| compound | symmetry | method | result | measured |
|---|---|---|---|---|
| orthorhombic Y2TiO5 | Pnma | HSE06 hybrid DFT | computed direct gap Eg^dir 5.33 eV | - |
| MgAl4O7 | C2/c | r2SCAN meta-GGA | shear modulus 59 GPa; modulus of elasticity 156 GPa | - |
| rutile germanium(IV) oxide | - | r2SCAN meta-GGA | bulk modulus K 252 GPa | bulk modulus = 250 GPa (rutile type) |
| V4Ti2O9 | P-1 | r²SCAN+U | heat of formation -2.75 eV atom⁻¹ | - |